At the r²SCAN+rVV10 level, RbAuGeS3 (C2/m) shows a quadrupole coupling size (Au) of 760 MHz and a highest NQR line (Au) of 380 MHz.